Calculated properties

formula & symmetry & case & theory & remark & substitutional energy [eV] \\
\hline
Ag₃NO₃Se & R3c & substitutional bromine on the selenium site (BrSe), on 1 of 4 sublattice sites & SCAN+rVV10 & doubtful: it includes the strain energy of another functional's geometry & 4.56 \\
Ga₄NPAs₂ & Pmm2 & substitutional carbon on the nitrogen site (CN), on 1 of 4 sublattice sites & r2SCAN & - & 1.76 \\